DFT results

At the WC level, B20 CoSi shows a volume of 10.7 Å³ per atom.